DFT results

B2 Ca1 Pt3 [P6/mmm, no. 191] | HSE06 | density of states within about 0.2 eV of the Fermi energy 0.223 states/eV per atom